Mercury substituting for boron (HgB) in c-boron nitride (site fraction 1/27) was studied in MACE-MPA-0 (machine-learned potential), where its substitutional energy equals 11.84 eV. Pd substituting for Pt in Mo5RuPtAl (Pmm2) (1 in 4) was studied in DFT (PBEsol), where its substitutional energy equals 0.73 eV. Zn substituting for Ta in α-Ta2C (P-3m1) (1 in 18) was studied in PET-OMAD-S (machine-learned potential), where its substitutional energy equals 2.78 eV. S substituting for Sb in Al6P5Sb (C2) (1 in 4) was studied in DFT (PBEsol) (remark: doubtful), where its substitutional energy equals -1.29 eV. Within DFT (PBEsol), gold substituting for silver (AuAg) in Ti3AgCu4 (Pmm2, orthorhombic) (site fraction 1/4) is found to have a substitutional energy of -0.75 eV. Within DFT (PBEsol), gallium substituting for tantalum (GaTa) (site 2 of 2) in 4H(b)-tantalum diselenide (site fraction 1/12) (remark: doubtful: it includes the strain energy of another functional's geometry) is found to have a substitutional energy of 3.15 eV. Within r2SCAN+rVV10, germanium substituting for aluminum (GeAl) in Ca3Al3Si2TaO14 (P321, trigonal) (site fraction 1/9) is found to have a substitutional energy of 5.95 eV. Within DFT (PBEsol), gold substituting for palladium (AuPd) in BaPd2Cu3 (P6/mmm, hexagonal) (site fraction 1/12) is found to have a substitutional energy of -0.09 eV. In substituting for Zn in LiNbO3-type ZnGeO3 (R3c) (1 in 8) was studied in r2SCAN+D3(BJ)-ATM (remark: doubtful), where its substitutional energy equals 1.56 eV. Chromium substituting for manganese (CrMn) in manganese tungstate (P-1, triclinic) (site fraction 1/6) was studied in optB88-vdW (remark: doubtful: it includes the strain energy of another functional's geometry), where its substitutional energy equals -0.80 eV. Within MS-PBEl, oxygen substituting for phosphorus (OP) in CaCu4P2 (R-3m, rhombohedral) (site fraction 1/8) (remark: doubtful: it includes the strain energy of another functional's geometry) is found to have a substitutional energy of -0.91 eV. Tellurium substituting for boron (TeB) in yttrium hexaboride (Pm-3m, cubic) (site fraction 1/24) was studied in HSE06 hybrid DFT, where its substitutional energy equals 6.91 eV. Cadmium substituting for aluminum (CdAl) in gamma′-Pt3Al (site fraction 1/8) was studied in PET-MAD-S 1.6 (machine-learned potential), where its substitutional energy equals 1.89 eV. Tin substituting for silicon (SnSi) in Y5Si3 (P6_3/mcm, hexagonal) (site fraction 1/12) was studied in DFT (PBEsol), where its substitutional energy equals 0.00 eV. Within HSE06 hybrid DFT, copper substituting for gallium (CuGa) in CoGaSn (F-43m, cubic) (site fraction 1/8) is found to have a substitutional energy of 0.94 eV. Within r2SCAN+D3(BJ)-ATM, Br substituting for Te in Li2MgGeTe4 (I-4) (1 in 16) (remark: doubtful: it includes the strain energy of another functional's geometry) is found to have a substitutional energy of -0.85 eV.